Simulation summary

Within DFT (r2SCAN), strontium azide (space group Fddd) is found to have a mean Bader basin volume (Sr) of 17.4 Å³ and a mean Bader basin volume (N) of 14.5 Å³.